Simulation summary

Calculations on the point defect Cr_Mg in rock salt magnesium oxide (charge +2, spin 1, about C2h symmetry, nucleus: O with 1 Cr at 1.98 Å and 5 Mg at 2.12 to 2.27 Å, 1.98 Å from the atom with the most spin, mean of 2 alike) with r²SCAN on HSE06 geometries (remark: in a test radical the isotropic part was over 25% off the all-electron value) yield an isotropic hyperfine interaction with the oxygen-17 nucleus of -2.48 MHz and an electron–nuclear dipolar coupling constant T for ¹⁷O (A∥ = A_iso + 2T) of 2.09 MHz.
With r²SCAN on HSE06 geometries, we obtain for the point defect Cr_Al in alpha-alumina in R-3c, rhombohedral (charge +2, spin 1/2, about C1 symmetry, nucleus: O with 1 Cr at 1.82 Å and 3 Al at 1.92 to 2.07 Å, 1.82 Å from the atom with the most spin) (remark: in a test radical the isotropic part was over 25% off the all-electron value) an isotropic hyperfine interaction with the oxygen-17 nucleus of -3.21 MHz and an electron–nuclear dipolar coupling constant T for ¹⁷O (A∥ = A_iso + 2T) of -11.2 MHz.
Calculations on Y on Hf's site next to a vacancy of O in HfO2 in Pca21 (charge 0, spin 1/2, on the O site with 3 Hf at a mean 2.10 Å, about C1 symmetry, nucleus: O with 3 Hf at 2.02 to 2.21 Å, 4.02 Å from the atom with the most spin) with PBEsol on HSE06 geometries (remark: the electron may be partly the host's own) yield an isotropic hyperfine interaction with the oxygen-17 nucleus of -7.41 MHz, an electron–nuclear dipolar coupling constant T for ¹⁷O (A∥ = A_iso + 2T) of -1.85 MHz, an oxygen-17 quadrupole coupling constant (QCC) of 1.56 MHz and a site spin magnetisation (Voronoi-cell integration) of 0.036 electrons.
With DD-PBE0 on HSE06 geometries, we obtain for Al on Si's site next to interstitial Na in α-quartz SiO2 in P3221 (charge +1, spin 1/2, about C1 symmetry, nucleus: O with 1 Si at 1.68 Å and 1 Al at 1.81 Å, with the most spin) (remark: HSE06, which gave the structure, may spread the hole too far) an isotropic hyperfine interaction with the oxygen-17 nucleus of -60.4 MHz, an electron–nuclear dipolar coupling constant T for ¹⁷O (A∥ = A_iso + 2T) of -121 MHz, an oxygen-17 quadrupole coupling constant (QCC) of -13.0 MHz and a site spin magnetisation (Voronoi-cell integration) of 0.785 electrons.